Crystal & Space group & Case & Functional & Remark & Result \\
\hline
Zn₂MnSe₃ & Cc, monoclinic & - & DFT-r2SCAN & - & highest phonon frequency 248 cm-1; highest longitudinal phonon frequency at gamma 248 cm-1; mean phonon frequency 152 cm-1; Debye temperature of the mean phonon frequency 292 K; widest phonon gap 0 cm-1; zero point energy 28.3 meV/atom \\
K2NiF4-type Sr₂TiO₄ & - & 300 K & DFT-r2SCAN & - & median free path (heat carriers) 11 nm; median speed (heat carriers) 3.7 km/s; median lifetime (heat carriers) 3.3 ps \\
NASICON-type NaZr₂(PO₄)₃ & - & n-type conduction & r2SCAN + SOC & The electrons are so heavy that they may hop rather than move in bands, which the calculation assumes & Seebeck coefficient at 300 K (doping 1e+18 per cm³) -720 μV/K; Seebeck coefficient at 300 K (doping 1e+19 per cm³) -522 μV/K; Seebeck coefficient at 300 K (doping 1e+20 per cm³) -322 μV/K; Seebeck coefficient at 300 K (doping 1e+21 per cm³) -116 μV/K \\
La₂YScS₆ & P2₁/c, monoclinic & - & DFT-r2SCAN & - & isochoric specific heat at 298 K 0.381 J/(g K) \\
C4H7N8NaO3 & P-1 & holes & HSE06 + SOC & The holes are so heavy that they may hop rather than move in bands, which the calculation assumes & highest power factor over relaxation time (300 K) 4.6 ×10¹⁰ W/(m K² s); highest power factor over relaxation time (600 K) 4.7 ×10¹⁰ W/(m K² s); highest power factor over relaxation time (900 K) 4.5 ×10¹⁰ W/(m K² s) \\
Y₃CuSiS₇ & P6₃, hexagonal & - & DFT-r2SCAN & - & rms displacement along one axis at 0 K (Y) 0.041 Å; rms displacement along one axis at 0 K (Cu) 0.048 Å; rms displacement along one axis at 0 K (Si) 0.047 Å; rms displacement along one axis at 0 K (S) 0.050 Å \\
Cu₂ZnGeTe₃S & Cm, monoclinic & 300 K & r2SCAN+rVV10 & - & median free path (heat carriers) 120 nm; median speed (heat carriers) 2.1 km/s; median lifetime (heat carriers) 48 ps \\
BaSi7N10 & Pc & electrons & r2SCAN + SOC & - & Seebeck coefficient at 900 K (doping 1e+18 per cm³) -610 μV/K; Seebeck coefficient at 900 K (doping 1e+19 per cm³) -412 μV/K; Seebeck coefficient at 900 K (doping 1e+20 per cm³) -219 μV/K; Seebeck coefficient at 900 K (doping 1e+21 per cm³) -69 μV/K \\